Simulation summary

crystal & case & functional & remark & result \\
\hline
amorphous ternary oxide containing gallium and zinc in a mole ratio of 1 to 5 & O atom (bonded to 1 Ga and 3 Zn; 2.86 Å from the defect) at an O vacancy holding one H (charge +1; as H on metal; the missing O was bonded to 4 Zn; nearest metals Zn at 1.8 Å, Zn at 1.9 Å, Zn at 2.6 Å, Zn at 2.7 Å and Zn at 3.1 Å) & HSE06 on r²SCAN geometries & such values missed their lab check; a learned potential made the glass & quadrupole coupling C_Q of ¹⁷O 3.96 MHz \\
amorphous In-Ga oxide (In:Ga = 2:1) & O atom (bonded to 2 In and 1 Ga at 1.90 to 2.30 Å), defect-free, quenched sample 7 & HSE06 on r²SCAN geometries & such values missed their lab check; a learned potential made the glass; the sign means little, as η is near 1 & quadrupole coupling C_Q of ¹⁷O -3.51 MHz \\
amorphous ternary oxide containing indium and gallium in a mole ratio of 1 to 2 & O atom (bonded to 1 In and 2 Ga at 1.83 to 2.11 Å) (the higher in coupling of 2 such), defect-free, quenched sample 7 & HSE06 on r²SCAN geometries & such values missed their lab check; a learned potential made the glass & quadrupole coupling C_Q of ¹⁷O 5.72 MHz \\
a-InGaZnO (In:Ga:Zn = 2:3:1) & O atom (bonded to 3 In; 3.32 Å from the defect) at an O vacancy with one H 2.5 Å away (charge -1; as H on metal; the missing O was bonded to 2 In, 1 Ga and 1 Zn; the metals nearest to the vacant site are In at 1.6 Å, Ga at 1.7 Å, Zn at 2.3 Å, In at 2.6 Å and In at 3.5 Å) & LAK on r²SCAN geometries & such values missed their lab check; a learned potential made the glass; metals trap two of the electrons, and in HSE06 such forms are almost never as stable as charge +1 & quadrupole coupling C_Q of ¹⁷O 4.36 MHz \\
a-InGaZnO (In:Ga:Zn = 2:1:3) & O atom (bonded to 1 In and 3 Zn; 3.34 Å from the defect) at interstitial H (charge -1; as H on metal; nearest metals Zn at 1.7 Å, Zn at 1.7 Å, Zn at 2.5 Å, Zn at 2.7 Å and In at 3.0 Å) & HSE06 on r²SCAN geometries & such values missed their lab check; a learned potential made the glass; usually not the lowest form at this charge; includes a lasting rearrangement of the glass & quadrupole coupling C_Q of ¹⁷O -3.10 MHz \\
amorphous ternary oxide containing gallium and zinc in a mole ratio of 2 to 1 & O atom (bonded to 1 Ga and 3 Zn; 3.75 Å from the defect) at an O vacancy (charge +2; the missing O was bonded to 2 Ga and 1 Zn; nearest metals Ga at 2.0 Å, Ga at 2.4 Å, Zn at 2.9 Å, Ga at 3.0 Å and Zn at 3.7 Å) & r2SCAN meta-GGA & such values missed their lab check; a learned potential made the glass; includes a lasting rearrangement of the glass & quadrupole coupling C_Q of ¹⁷O 2.81 MHz; field-gradient asymmetry η 0.14 \\
amorphous ternary oxide containing indium and zinc in a mole ratio of 2 to 1 & O atom (bonded to 1 In and 3 Zn; 3.44 Å from the defect) at an O vacancy (charge +2; the missing O was bonded to 3 In; nearest metals In at 2.0 Å, In at 2.3 Å, Zn at 3.3 Å, In at 3.3 Å and In at 3.6 Å) & LAK on r²SCAN geometries & such values missed their lab check; a learned potential made the glass; the structure isn't a minimum in HSE06; includes a lasting rearrangement of the glass & quadrupole coupling C_Q of ¹⁷O -2.77 MHz \\
amorphous ternary oxide containing indium and gallium in a mole ratio of 1 to 1 & O atom (bonded to 2 In and 1 Ga; 3.52 Å from the defect) at an O vacancy (charge 0; the missing O was bonded to 2 In and 2 Ga; nearest metals In at 2.0 Å, Ga at 2.0 Å, Ga at 2.4 Å, In at 2.9 Å and In at 3.4 Å) & HSE06 on r²SCAN geometries & such values missed their lab check; a learned potential made the glass & quadrupole coupling C_Q of ¹⁷O 6.40 MHz \\
amorphous In-Ga oxide (In:Ga = 3:1) & O atom (bonded to 2 In and 1 Ga; 2.99 Å from the defect) at an O vacancy holding one H (charge +1; as H on metal; the missing O was bonded to 3 In; nearest metals In at 2.2 Å, In at 2.5 Å, In at 2.6 Å, In at 2.8 Å and Ga at 3.0 Å) & r2SCAN meta-GGA & such values missed their lab check; a learned potential made the glass & quadrupole coupling C_Q of ¹⁷O 4.63 MHz; field-gradient asymmetry η 0.43 \\
a-InGaZnO (In:Ga:Zn = 2:1:2) & O atom (bonded to 1 Ga and 3 Zn; 2.85 Å from the defect) at an O vacancy (charge +2; the missing O was bonded to 1 In, 1 Ga and 1 Zn; nearest metals Ga at 1.9 Å, Zn at 2.0 Å, In at 2.6 Å, Ga at 3.3 Å and Ga at 3.3 Å) & HSE06 on r²SCAN geometries & such values missed their lab check; a learned potential made the glass; includes a lasting rearrangement of the glass & quadrupole coupling C_Q of ¹⁷O 3.22 MHz \\
amorphous In-Zn oxide (In:Zn = 1:3) & O atom (bonded to 3 In and 1 Zn; 3.65 Å from the defect) at an O vacancy holding one H (charge +1; as H on metal; the missing O was bonded to 1 In and 3 Zn; nearest metals In at 1.8 Å, Zn at 2.1 Å, Zn at 2.2 Å, Zn at 2.2 Å and In at 3.3 Å) & HSE06 on r²SCAN geometries & such values missed their lab check; a learned potential made the glass & quadrupole coupling C_Q of ¹⁷O -2.38 MHz \\
amorphous ternary oxide containing gallium and zinc in a mole ratio of 5 to 1 & O atom (bonded to 2 Ga and 1 Zn at 1.82 to 1.99 Å), defect-free, quenched sample 5 & r2SCAN meta-GGA & such values missed their lab check; a learned potential made the glass & quadrupole coupling C_Q of ¹⁷O 5.57 MHz; field-gradient asymmetry η 0.55 \\
amorphous In-Ga-Zn oxide (In:Ga:Zn = 1:4:1) & O atom (bonded to 3 In and 1 Ga; 2.83 Å from the defect) at an O vacancy (charge 0; the missing O was bonded to 2 Ga; nearest metals Ga at 1.7 Å, Ga at 1.7 Å, Zn at 2.7 Å, Ga at 2.9 Å and Zn at 3.1 Å) & r2SCAN meta-GGA & such values missed their lab check; a learned potential made the glass & quadrupole coupling C_Q of ¹⁷O 2.23 MHz; field-gradient asymmetry η 0.18 \\
amorphous ternary oxide containing indium and zinc in a mole ratio of 1 to 5 & O atom (bonded to 1 In and 2 Zn; 1.84 Å from the defect) at interstitial H (charge +1; as a hydroxyl; nearest metals Zn at 2.4 Å, Zn at 2.6 Å, Zn at 2.6 Å, Zn at 2.8 Å and Zn at 2.9 Å) & LAK on r²SCAN geometries & such values missed their lab check; a learned potential made the glass; includes a lasting rearrangement of the glass; the sign means little, as η is near 1 & quadrupole coupling C_Q of ¹⁷O 3.13 MHz \\
amorphous In-Ga-Zn oxide (In:Ga:Zn = 1:2:1) & O atom (bonded to 3 Ga at 1.82 to 2.08 Å), defect-free, quenched sample 6 & HSE06 on r²SCAN geometries & such values missed their lab check; a learned potential made the glass & quadrupole coupling C_Q of ¹⁷O 5.38 MHz \\
a-InGaZnO (In:Ga:Zn = 5:1:6) & O atom (bonded to 4 In; 3.70 Å from the defect) at interstitial H (charge -1; as a hydroxyl; nearest metals In at 2.7 Å, Zn at 2.7 Å, Ga at 2.8 Å, Zn at 2.8 Å and Zn at 3.3 Å) & r2SCAN meta-GGA & such values missed their lab check; a learned potential made the glass; it may ionize in a larger cell; metals trap two of the electrons, and in HSE06 such forms are almost never as stable as charge +1 & quadrupole coupling C_Q of ¹⁷O -2.52 MHz; field-gradient asymmetry η 0.43 \\
amorphous ternary oxide containing indium and zinc in a mole ratio of 1 to 2 & O atom (bonded to 1 In and 3 Zn; 2.99 Å from the defect) at an O vacancy with one H 2.6 Å away (charge -1; as H on metal; the missing O was bonded to 2 In and 1 Zn; the metals nearest to the vacant site are Zn at 1.7 Å, In at 1.7 Å, In at 1.9 Å, In at 3.2 Å and Zn at 3.7 Å) & r2SCAN meta-GGA & such values missed their lab check; a learned potential made the glass; metals trap two of the electrons, and in HSE06 such forms are almost never as stable as charge +1 & quadrupole coupling C_Q of ¹⁷O -2.40 MHz; field-gradient asymmetry η 0.84 \\
amorphous ternary oxide containing indium and zinc in a mole ratio of 5 to 1 & O atom (bonded to 4 In at 2.07 to 2.23 Å), defect-free, quenched sample 4 & r2SCAN meta-GGA & such values missed their lab check; a learned potential made the glass & quadrupole coupling C_Q of ¹⁷O -3.01 MHz; field-gradient asymmetry η 0.42 \\
a-InGaZnO (In:Ga:Zn = 1:3:2) & O atom (bonded to 2 In and 2 Zn; 2.95 Å from the defect) at interstitial H (charge -1; as a hydroxyl; nearest metals Ga at 2.3 Å, Zn at 2.5 Å, Zn at 3.0 Å, In at 3.2 Å and Zn at 3.4 Å) & HSE06 on r²SCAN geometries & such values missed their lab check; a learned potential made the glass; metals trap two of the electrons, and in HSE06 such forms are almost never as stable as charge +1 & quadrupole coupling C_Q of ¹⁷O -1.74 MHz \\
a-InGaZnO (In:Ga:Zn = 5:1:3) & O atom (bonded to 3 In; 3.35 Å from the defect) at interstitial H (charge +1; as a hydroxyl; nearest metals Zn at 2.4 Å, Zn at 2.5 Å, Zn at 2.5 Å, In at 2.6 Å and In at 2.7 Å) & r2SCAN meta-GGA & such values missed their lab check; a learned potential made the glass; the structure isn't a minimum in HSE06; includes a lasting rearrangement of the glass & quadrupole coupling C_Q of ¹⁷O 5.63 MHz; field-gradient asymmetry η 0.19 \\
amorphous ternary oxide containing indium and gallium in a mole ratio of 1 to 5 & O atom (bonded to 3 Ga; 3.09 Å from the defect) at interstitial H (charge -1; as a hydroxyl; nearest metals Ga at 2.3 Å, Ga at 2.5 Å, Ga at 2.6 Å, Ga at 2.7 Å and Ga at 2.9 Å) & r2SCAN meta-GGA & such values missed their lab check; a learned potential made the glass; metals trap two of the electrons, and in HSE06 such forms are almost never as stable as charge +1; includes a lasting rearrangement of the glass & quadrupole coupling C_Q of ¹⁷O 4.65 MHz; field-gradient asymmetry η 0.09 \\
amorphous In$_2$O$_3$ & O atom (of a hydroxyl; neighbours In at 2.20 Å (which has 6 O), In at 2.26 Å (3 O), In at 2.44 Å (6 O); H at 0.973 Å; 0.97 Å from the defect) at interstitial H (charge -1; as a hydroxyl; nearest metals In at 2.6 Å, In at 2.7 Å, In at 2.8 Å, In at 3.5 Å and In at 3.6 Å) & r2SCAN meta-GGA & such values missed their lab check; a learned potential made the glass; the structure isn't a minimum in HSE06; it may ionize in a larger cell; metals trap two of the electrons, and in HSE06 such forms are almost never as stable as charge +1; includes a lasting rearrangement of the glass & quadrupole coupling C_Q of ¹⁷O -5.92 MHz; field-gradient asymmetry η 0.39 \\
a-InGaZnO (In:Ga:Zn = 1:1:2) & O atom (neighbours Ga at 1.87 Å (which has 3 O), Zn at 1.90 Å (4 O), In at 2.06 Å (6 O); 2.95 Å from the defect) at an O vacancy with one H 2.1 Å away (charge -1; as H on metal; the missing O was bonded to 1 Ga and 3 Zn; the metals nearest to the vacant site are Ga at 1.5 Å, Zn at 1.7 Å, Zn at 1.8 Å, Zn at 2.0 Å and Zn at 3.3 Å) & LAK on r²SCAN geometries & such values missed their lab check; a learned potential made the glass; it may ionize in a larger cell; metals trap two of the electrons, and in HSE06 such forms are almost never as stable as charge +1 & quadrupole coupling C_Q of ¹⁷O 3.88 MHz; field-gradient asymmetry η 0.28 \\
low-density non-crystalline InGaZnO$_4$ (mass density 5.53 g/cm³) & O atom (bonded to 1 In, 1 Ga and 2 Zn; 2.70 Å from the defect) at an O vacancy holding one H (charge -1; as H on metal; the missing O was bonded to 3 In and 1 Zn; nearest metals Zn at 2.1 Å, In at 2.3 Å, In at 2.5 Å, In at 2.5 Å and In at 2.8 Å) & LAK on r²SCAN geometries & such values missed their lab check; a learned potential made the glass; it may ionize in a larger cell; metals trap two of the electrons, and in HSE06 such forms are almost never as stable as charge +1 & quadrupole coupling C_Q of ¹⁷O 2.09 MHz \\
a-InGaZnO (In:Ga:Zn = 3:2:1) & O atom (bonded to 2 In and 1 Ga; 3.65 Å from the defect) at an O vacancy holding one H (charge -1; as H on metal; the missing O was bonded to 1 In, 1 Ga and 2 Zn; nearest metals Ga at 1.8 Å, Zn at 1.8 Å, In at 2.4 Å, Zn at 2.4 Å and Ga at 2.6 Å) & r2SCAN meta-GGA & such values missed their lab check; a learned potential made the glass; it may ionize in a larger cell; metals trap two of the electrons, and in HSE06 such forms are almost never as stable as charge +1 & quadrupole coupling C_Q of ¹⁷O 3.47 MHz; field-gradient asymmetry η 0.69 \\
a-InGaZnO (In:Ga:Zn = 4:1:1) & O atom (bonded to 2 In and 1 Ga; 3.04 Å from the defect) at an O vacancy holding one H (charge +1; as H on metal; the missing O was bonded to 3 In; nearest metals In at 2.1 Å, In at 2.3 Å, In at 2.5 Å, In at 3.1 Å and In at 3.2 Å) & HSE06 on r²SCAN geometries & such values missed their lab check; a learned potential made the glass & quadrupole coupling C_Q of ¹⁷O 4.97 MHz \\
amorphous Ga$_2$O$_3$ & O atom (bonded to 3 Ga; to 4 Ga without the defect; 3.26 Å from the defect) at an O vacancy (charge +2; the missing O was bonded to 3 Ga; nearest metals Ga at 1.6 Å, Ga at 2.1 Å, Ga at 2.2 Å, Ga at 3.1 Å and Ga at 3.3 Å) & HSE06 on r²SCAN geometries & such values missed their lab check; a learned potential made the glass; includes a lasting rearrangement of the glass & quadrupole coupling C_Q of ¹⁷O -3.56 MHz \\
a-InGaZnO (In:Ga:Zn = 10:1:1) & O atom (bonded to 3 In at 2.11 to 2.17 Å), defect-free, quenched sample 7 & HSE06 on r²SCAN geometries & such values missed their lab check; a learned potential made the glass; the sign means little, as η is near 1 & quadrupole coupling C_Q of ¹⁷O 2.11 MHz \\
amorphous ternary oxide containing gallium and zinc in a mole ratio of 1 to 2 & O atom (bonded to 2 Ga and 1 Zn at 1.83 to 2.11 Å), defect-free, quenched sample 5 & HSE06 on r²SCAN geometries & such values missed their lab check; a learned potential made the glass & quadrupole coupling C_Q of ¹⁷O 4.86 MHz \\
a-InGaZnO (In:Ga:Zn = 1:3:6) & O atom (bonded to 4 Zn at 1.96 to 1.99 Å), defect-free, quenched sample 6 & HSE06 on r²SCAN geometries & such values missed their lab check; a learned potential made the glass; the sign means little, as η is near 1 & quadrupole coupling C_Q of ¹⁷O 1.75 MHz \\